DFT results

DFT (r2SCAN) gives Pd8Ag (I4/mmm) a K0 of 171 GPa.